DFT results

Within r²SCAN+D4, LuOI in C2/m is found to have a theoretical electronic band gap of 3.62 eV.